DFT results

compound, case, theory, remark, ⁷¹Ga quadrupolar coupling constant C_Q [MHz]
InGaZnO4 in a low-density amorphous state at 4.75 g/cm³, "Ga atom (bonded to 4 O; 3.03 Å from the defect) at an O vacancy (charge 0; the missing O was bonded to 1 In, 1 Ga and 1 Zn; nearest metals In at 1.7 Å, Ga at 1.7 Å, Zn at 2.4 Å, Ga at 3.0 Å and Zn at 3.7 Å)", HSE06 on r2SCAN geometries, such values missed their lab check; a learned potential made the glass, 13.4